First-principles data

KHg2MnBr8 (P-1)
functional: r2SCAN+U+rVV10 shifted to the HSE06 gap
long-wavelength refractive index: 2.19
high-frequency dielectric constant ε∞: 4.81
refractive index at a wavelength of 589 nm: 2.13
double refraction at long wavelengths: 0.316
birefringence (λ = 589 nm): 0.627
direct absorption onset at α = 1 μm⁻¹: 1.41 eV

InGaMoO6 (P42nm)
functional: r²SCAN
average Bader volume of In: 11.4 Å³
average Bader volume of Ga: 7.0 Å³
average Bader volume of Mo: 8.4 Å³
average Bader volume of O: 12.4 Å³

Nb5Pd (Cmmm)
functional: r²SCAN
unscreened plasma energy of the conduction electrons: 5.19 eV
smallest principal value of unscreened ħω_p: 5.04 eV
lowest volume plasmon energy Ep: 12.86 eV
plasmonic quality factor −ε1/ε2 at 633 nm: 0.52
solar energy absorption of an opaque layer: 30 %
T_lum (film thickness 10 nm): 17 %

La2GaAl5 (Amm2)
functional: r²SCAN
volume: 22.3 A^3/atom

RbMnPaSe3 (Cmcm)
functional: HSE
calculated bandgap Eg for a single spin orientation: 2.87 eV

La2NiIn10 (I4/mmm)
functional: r²SCAN
absorptive part of the interband relative permittivity at 3 eV: 16
absorptive part of the interband relative permittivity at 5 eV: 4.9

defect chalcopyrite ZnIn2Se4
functional: HSE
calculated energy band gap: 1.95 eV
expt.: band gap = 1.82 eV (defect chalcopyrite, photoelectric)

BaCr5S8 (C2/m)
functional: r²SCAN
PDOS(EF) of barium 5d orbitals per eV per atom of Ba: 0.19
PDOS(EF) of chromium 3d orbitals per eV per atom of Cr: 0.98
PDOS(EF) of sulfur 3p orbitals per eV per atom of S: 0.26